Simulation summary

Cs<sub>14</sub>Rb<sub>4</sub>O<sub>7</sub> (space group P-3, No. 147), (0001) slab / r2SCAN / surface energy σ 0.03 J m⁻²
Ti<sub>4</sub>VC<sub>5</sub> (space group C2/m, No. 12) / r2SCAN / atomic volume 9.8 Å3/atom
Rb<sub>2</sub>GeH<sub>2</sub> (space group P-1, No. 2), (011) slab / r2SCAN / electron work function 2.10 eV
Li<sub>8</sub>Ta<sub>3</sub>W<sub>2</sub>Sb<sub>5</sub>O<sub>30</sub> (space group P1, No. 1) / r2SCAN / ρ<sub>calc</sub> 6.64 g/cm^3 / decomposition energy ΔE<sub>d</sub> (compound minus competing phases) 31 meV/atom / cohesion energy 5.38 eV atom⁻¹
Au3Cr7O12 (space group P63/mcm) / HSE06 / maximum local magnetic moment 2.47 μB / magnetization 0.00 T / energy by which FM order is favored over the best competing order -53 meV per magnetic atom
Au<sub>3</sub>MoTe<sub>3</sub> (space group Pm, No. 6) / PBEsol / ρ<sub>calc</sub> 11.39 g/cm^3 / decomposition energy ΔE<sub>d</sub> (compound minus competing phases) 143 meV/atom / DOS(E<sub>F</sub>) 0.25 per eV per atom
Tl<sub>3</sub>Ta<sub>4</sub>O<sub>12</sub> (space group R-3m, No. 166) / r2SCAN / shear modulus 69 GPa / Young's modulus E 176 GPa
HfReC<sub>2</sub> (space group P6<sub>3</sub>/mmc, No. 194) / r2SCAN / formation energy from the elements -0.24 eV atom⁻¹
SiSeS (space group Pmmn, No. 59) / rev-vdW-DF2 / ρ<sub>calc</sub> 3.40 g/cm^3 / decomposition energy ΔE<sub>d</sub> (compound minus competing phases) 64 meV/atom [measured: SiSeS (phase not stated): density = 2.63 g/cm³ (orthorhombic, shock-synthesised)]
CdSnP<sub>2</sub> (space group I-42d, No. 122), temperature: 300 / Boltzmann equation in PET-MAD, on a structure that the potential relaxed and DFT didn't / relative coherence contribution to the lattice thermal conductivity at 300 K (BTE, machine-learned potential) 0.66 % / 4-phonon scattering normalised by total scattering for heat-transporting modes at 300 K (phonon Boltzmann equation, MLFF) 15.6 % / phonon mean free path at which the normalized cumulative κ<sub>L</sub> reaches 0.5 (BTE with an MLFF, T = 300 K) 339.5 nm / κ<sub>L</sub> along a at 300 K (MLIP, BTE) 17.33 W/mK / bb component of the lattice thermal conductivity tensor at 300 K (BTE with MLIP force constants) 17.33 W/mK / lattice thermal conductivity along [001] at 300 K obtained by solving the BTE with MLIP force constants 17.77 W/mK [measured: thermal conductivity = 14 W/(m K) (chalcopyrite, 300 K)]
KBa<sub>3</sub>AgHgSb<sub>2</sub> (space group Pmm2, No. 25) / r2SCAN / total magnetic moment per atom 0.00 Bohr magnetons per atom
NdHf<sub>3</sub>S<sub>6</sub> (space group I4<sub>1</sub>/amd, No. 141) / r²SCAN+rVV10, from the optical spectrum / ω<sub>p</sub>,intra 2.50 eV
Cu<sub>3</sub>TaTe<sub>4</sub> (space group P-43m, No. 215), temperature: 300 / Boltzmann equation in r²SCAN / direction-averaged lattice contribution to the thermal conductivity at 300 K from Boltzmann transport theory at the r2SCAN level 4.42 W/mK / lattice thermal conductivity along the least conductive direction at 300 K (BTE, r2SCAN) 4.42 W/mK / κ<sub>L</sub> anisotropy (max/min) at 300 K from the r²SCAN phonon BTE 1.00 / r2SCAN Boltzmann-equation mean phonon linewidth relative to frequency at 300 K 1.27 % / coherence fraction κ<sub>C</sub>/(κ<sub>P</sub> + κ<sub>C</sub>) at 300 K from r2SCAN BTE calculations 0.98 %
SnBrF (space group Pna2<sub>1</sub>, No. 33) / r2SCAN / formation energy from the elements -1.64 eV atom⁻¹
Ta2SiTe4 (space group P21/c) / r²SCAN+rVV10 / bulk modulus 41 GPa
LiTiNbO<sub>5</sub> (space group Cmc2<sub>1</sub>, No. 36) / r2SCAN / calculated VBM–CBM gap 3.27 eV
Sr<sub>6</sub>La<sub>2</sub>Al<sub>5</sub>Ta<sub>3</sub>O<sub>24</sub> (space group R-3m, No. 166) / r2SCAN / formation energy from the elements -3.41 eV atom⁻¹
ZrIBr (space group Pnnm, No. 58), temperature: 300 / r²SCAN+rVV10 / lattice thermal conductivity along the most conductive direction at 300 K (BTE, r2SCAN) 12.98 W/mK / directionally averaged lattice thermal conductivity κ<sub>l</sub> at 300 K for a monoisotopic composition (Peierls–Boltzmann equation, r2SCAN) 8.21 W/mK / Γ<sub>4ph</sub>/Γ<sub>total</sub> of heat-carrying phonons at 300 K (r2SCAN, BTE) 3.3 % / phonon mean-free-path at a normalised accumulated thermal conductivity of 0.5 at 300 K (Peierls–Boltzmann equation, r²SCAN) 71.3 nm / κ<sub>L</sub> along a at 300 K (BTE, r2SCAN) 10.47 W/mK / b-axis κ<sub>l</sub> at T = 300 K obtained by solving the BTE with the r²SCAN functional 1.00 W/mK
Ni3InGa2 (space group P6/mmm), compare: mixture / LDA / volume V calculated within the local density approximation (LDA) 14.15 Å3/atom / LDA formation energy -0.384 eV atom⁻¹
Ti2Nb (space group P6/mmm), (10-11) surface / r2SCAN / electron work function 4.00 eV
tetragonal ZrOS, gap: G0W0, wavelength: 193, thickness: 500 / r²SCAN with independent particles and G0W0's gap, at long wavelengths / zero-frequency IPA refractive index n(0) 2.90 / independent-particle birefringence Δn in the long-wavelength limit 0.045
TlBa<sub>2</sub>NbO<sub>6</sub> (space group I4/m, No. 87) / G0W0 with spin-orbit coupling / calculated VBM–CBM gap 3.84 eV
BaMn<sub>2</sub>O<sub>3</sub> (space group Immm, No. 71) / r²SCAN+U / shear modulus 51 GPa / Young's modulus E 133 GPa
LaSbSiO6 (space group P312), temperature: 300 / Boltzmann equation in r²SCAN / direction-averaged lattice contribution to the thermal conductivity at 300 K from Boltzmann transport theory at the r2SCAN level 8.80 W/mK / lattice thermal conductivity along the least conductive direction at 300 K (BTE, r2SCAN) 7.40 W/mK / κ<sub>L</sub> anisotropy (max/min) at 300 K from the r²SCAN phonon BTE 1.28 / r2SCAN Boltzmann-equation mean phonon linewidth relative to frequency at 300 K 1.16 % / coherence fraction κ<sub>C</sub>/(κ<sub>P</sub> + κ<sub>C</sub>) at 300 K from r2SCAN BTE calculations 2.24 %